Q: What does r2SCAN meta-GGA give for hexagonal Zn2Ni3Ca (P6/mmm)?
A: The density of states within about 0.2 eV of the Fermi level is 0.541 states/eV per atom, the Drude plasma energy (mean over directions) is 4.834 eV, the Drude plasma energy (in the basal plane) is 3.295 eV, the Drude plasma energy (along c) is 6.955 eV, the resistivity times mean free path, ρλ (mean over directions) is 11.31 10⁻¹⁶ Ω m² and the resistivity times mean free path, ρλ (in the basal plane) is 17.21 10⁻¹⁶ Ω m².

Q: What does DFT-LDA give for tetragonal ZnRh2Ir (I-4m2)?
A: The density of states within about 0.2 eV of the Fermi level is 0.662 states/eV per atom and the mean Fermi velocity is 3.823 10⁵ m/s.

Q: What does HSEsol+SOC give for CoPdO2 delafossite (-1.6% biaxial strain parallel to (10-10))?
A: The density of states within about 0.2 eV of the Fermi level is 0.071 states/eV per atom, the energy relative to the unstrained cell is 9.787 meV/atom and the mean in-plane stress, positive in tension is -10.22 GPa.

Q: What does HISS give for tetragonal ordered In0.5Ga0.5Sb0.5P0.5 (P4/nmm) (remark: doubtful)?
A: The density of states within about 0.2 eV of the Fermi level is 0.336 states/eV per atom.

Task: estimate the BLYP result for tetragonal Ni2TaSi2 (I4/mmm).
Answer: density of states within about 0.2 eV of the Fermi level 0.501 states/eV per atom

Q: What does HSE06 hybrid DFT give for cubic Au3Cr (Pm-3m)?
A: The density of states within about 0.2 eV of the Fermi level is 0.214 states/eV per atom, the spin polarisation near the Fermi level is -21.43 % and the largest spin moment on one atom is 4.196 μB.

Task: estimate the DFT-LDA result for tetragonal LaMgGe2 (P4/mmm).
Answer: density of states within about 0.2 eV of the Fermi level 0.498 states/eV per atom and mean Fermi velocity 6.855 10⁵ m/s

Task: estimate the DFT-LDA result for tetragonal Pd3RhSc4 (P4/mmm) (remark: doubtful).
Answer: density of states within about 0.2 eV of the Fermi level 0.604 states/eV per atom

Task: estimate the r2SCAN meta-GGA result for rhombohedral ordered In0.25Ga0.75Sb0.5As0.5 (R3m).
Answer: density of states within about 0.2 eV of the Fermi level 0.022 states/eV per atom

Q: What does mBEEF give for orthorhombic V2WSi6 (C222)?
A: The density of states within about 0.2 eV of the Fermi level is 0.415 states/eV per atom.

Q: What does DFT (PBEsol) give for orthorhombic CoW (Pmma) (-0.75% biaxial strain parallel to (001))?
A: The density of states within about 0.2 eV of the Fermi level is 0.859 states/eV per atom, the mean Fermi velocity is 3.809 10⁵ m/s, the energy relative to the unstrained cell is 2.584 meV/atom and the mean in-plane stress, positive in tension is -4.451 GPa.

Task: estimate the r2SCAN meta-GGA result for monoclinic ordered InP0.5Sb0.5 (C2/m).
Answer: density of states within about 0.2 eV of the Fermi level 0.434 states/eV per atom and mean Fermi velocity 8.047 10⁵ m/s

Task: estimate the DFT-LDA result for tetragonal Sr2LiNS (P4/mmm) (using the LiCa2NS cell parameters).
Answer: density of states within about 0.2 eV of the Fermi level 0.136 states/eV per atom

Task: estimate the rev-vdW-DF2 result for monoclinic MoWTaAg (Pm).
Answer: density of states within about 0.2 eV of the Fermi level 0.817 states/eV per atom and mean Fermi velocity 3.420 10⁵ m/s

Task: estimate the HSE06 hybrid DFT result for hexagonal Al3Pd2PtZr3 (P-62m).
Answer: density of states within about 0.2 eV of the Fermi level 0.493 states/eV per atom

Q: What does optB88-vdW give for trigonal In2AgAuCo (P3m1)?
A: The density of states within about 0.2 eV of the Fermi level is 0.729 states/eV per atom, the spin polarisation near the Fermi level is -39.44 % and the largest spin moment on one atom is 1.057 μB.

Q: What does DFT-LDA give for Ag3Sn (I4/mmm)?
A: The density of states within about 0.2 eV of the Fermi level is 0.297 states/eV per atom and the mean Fermi velocity is 9.000 10⁵ m/s.

Task: estimate the HSE06 hybrid DFT result for WNb2Mo3 (P4/mmm).
Answer: density of states within about 0.2 eV of the Fermi level 0.377 states/eV per atom

Q: What does SCAN give for tetragonal Mo3V4Ti (P4/mmm)?
A: The density of states within about 0.2 eV of the Fermi level is 1.238 states/eV per atom.

Task: estimate the DFT-LDA result for cubic GaPt7 (Fm-3m) (remark: doubtful).
Answer: density of states within about 0.2 eV of the Fermi level 1.189 states/eV per atom

Q: What does DFT-LDA give for AuAgIn3Sn (Pmm2) (at 1.5 GPa)?
A: The density of states within about 0.2 eV of the Fermi level is 0.366 states/eV per atom.

Task: estimate the r2SCAN meta-GGA result for La2InCuSi2 (P-6m2) (on the lattice of La2AgCuSi2).
Answer: density of states within about 0.2 eV of the Fermi level 0.671 states/eV per atom, Drude plasma energy (mean over directions) 2.805 eV, Drude plasma energy (in the basal plane) 3.146 eV, resistivity times mean free path, ρλ (mean over directions) 19.51 10⁻¹⁶ Ω m² and resistivity times mean free path, ρλ (in the basal plane) 16.29 10⁻¹⁶ Ω m²

Q: What does HSE06 hybrid DFT give for tetragonal NiSi2 (I4/mcm)?
A: The density of states within about 0.2 eV of the Fermi level is 0.204 states/eV per atom.

Task: estimate the TASK result for tetragonal NiFe2W (P4/mmm) (under an applied pressure of 2.5 GPa) (remark: doubtful).
Answer: density of states within about 0.2 eV of the Fermi level 0.659 states/eV per atom, mean Fermi velocity 3.317 10⁵ m/s, spin polarisation near the Fermi level -0.90 % and largest spin moment on one atom 2.034 μB

Task: estimate the DFT (PBEsol) result for trigonal Au2TiYGe2 (P3m1).
Answer: density of states within about 0.2 eV of the Fermi level 0.590 states/eV per atom, shear modulus (Hill average) 45.05 GPa, Young's modulus (Hill average) 119.2 GPa, elastic constant C11 211.7 GPa, elastic constant C12 117.7 GPa and elastic constant C13 75.67 GPa

Task: estimate the DFT (PBEsol) result for tetragonal ZrCo2Ge2 (I4/mmm) (+0.8% biaxial strain parallel to (110)).
Answer: density of states within about 0.2 eV of the Fermi level 0.622 states/eV per atom, energy relative to the unstrained cell 1.997 meV/atom and mean in-plane stress, positive in tension 2.778 GPa

Q: What does BLYP give for cubic InCu4Sc (F-43m) (under uniaxial strain of +1.6% in the [001] direction)?
A: The density of states within about 0.2 eV of the Fermi level is 0.148 states/eV per atom, the energy relative to the unstrained cell is 1.136 meV/atom and the uniaxial stress, positive in tension is 1.468 GPa.

Task: estimate the LDA+U result for orthorhombic Ni2MnGd2 (Immm).
Answer: density of states within about 0.2 eV of the Fermi level 1.004 states/eV per atom, spin polarisation near the Fermi level 22.17 % and largest spin moment on one atom 7.058 μB

Task: estimate the r2SCAN meta-GGA result for rhombohedral Au3In2Sb5 (R3m).
Answer: density of states within about 0.2 eV of the Fermi level 0.524 states/eV per atom

Task: estimate the PBEsol+SOC result for trigonal TaScMg (P3m1).
Answer: density of states within about 0.2 eV of the Fermi level 0.662 states/eV per atom and mean Fermi velocity 2.752 10⁵ m/s

Task: estimate the rVV10 result for Ta2CSe2 (R-3m).
Answer: density of states within about 0.2 eV of the Fermi level 0.200 states/eV per atom, shear modulus (Hill average) 36.11 GPa, Young's modulus (Hill average) 91.84 GPa, elastic constant C11 241.1 GPa, elastic constant C12 50.48 GPa and elastic constant C13 22.86 GPa

Q: What does DFT-LDA give for rhombohedral Ga5P4Bi (R3m)?
A: The density of states within about 0.2 eV of the Fermi level is 0.116 states/eV per atom.